PBEsol at r2SCAN's lattice predicts that N_Si in β-Si3N4 (charge -3, C1 symmetry) (remark: further local modes may be missing) has a length of the defect's shortest N-N bond of 1.461 Å.
RPBE at r2SCAN's lattice gives N on O's site next to N on O's site in monoclinic HfO2 in P21/c (charge +1, at a 3-fold site of O, C1 symmetry) a bond length r(N–N) in the defect center of 1.373 Å.
RPBE at r2SCAN's lattice predicts that Si_Ga–N_i in GaN (charge 0, Cs symmetry) has a bond length r(N–N) in the defect center of 1.445 Å and a minimum Si-N bond distance at the defect site of 1.669 Å.
HSE06 at r2SCAN's lattice predicts that N_O–N_O in α-Al2O3 in R-3c (charge 0, C1 symmetry) has a bond length r(N–N) in the defect center of 1.653 Å.